We ran r2SCAN meta-GGA on CsTi₃GeBi₄ in P6/mmm and found that its calculated E_gap is 0.00 eV.
When TaSiN3 in C2/m is calculated with r2SCAN meta-GGA, the calculated E_gap is 0.79 eV.
When Sn₅As₂Te₂ in P3̄m1 is calculated with r2SCAN+rVV10, the calculated E_gap is 0.00 eV.
We ran HSE06 hybrid DFT on TlScSe₂ (thallium scandium selenide) in P6₃/mmc and found that its calculated E_gap is 1.15 eV.
When ZnAl₂SnN₄ (zinc aluminum tin nitride) in Pc is calculated with DD-r2SCANH with spin-orbit coupling, the calculated E_gap is 3.80 eV.
We ran HSE06 hybrid DFT on Ag₂AuSn₅P₆ (silver gold tin phosphide) in Cm and found that its calculated E_gap is 0.94 eV.
We ran HSE06 hybrid DFT on Mg₂IrAs (magnesium iridium arsenide) in F4̄3m and found that its calculated E_gap is 0.00 eV.
We ran HSE06 hybrid DFT on MgSb₂Te₄ in R3̄m and found that its calculated E_gap is 0.56 eV.
When ordered PdI₁.₅Br₀.₅ in P4̄ is calculated with an optimally tuned hybrid with spin-orbit coupling, the calculated E_gap is 1.80 eV.
We ran HSE06 hybrid DFT on SrGd2ThAs4 in P2/c and found that its calculated E_gap is 0.11 eV.
We ran r2SCAN+U on Cu₂Ta₄O₁₁ (copper tantalum oxide) in C2/c and found that its calculated E_gap is 2.02 eV.
We ran r2SCAN meta-GGA on Li₃LaSb₂ (lithium lanthanum antimonide) in P3̄m1 and found that its calculated E_gap is 0.46 eV.
We ran r2SCAN meta-GGA on Cs2CaO2 in Pna21 and found that its calculated E_gap is 2.47 eV.
When VS (vanadium sulfide) in Pmmn is calculated with HSE06 hybrid DFT, the calculated E_gap is 2.19 eV.
We ran HSE06 hybrid DFT on InGa2N3 in Cmc21 and found that its calculated E_gap is 2.21 eV.
We ran r2SCAN+rVV10 on Zr₂InN (zirconium indium nitride) in P6₃/mmc and found that its calculated E_gap is 0.00 eV.